orthorhombic CaBe₂(BO₃)₂ (space group Fddd) by r²SCAN => mass per unit volume 2.73 g/cm³, decomposition energy ΔEd (compound minus competing phases) 79 meV/atom, atomization energy per atom 6.43 eV per atom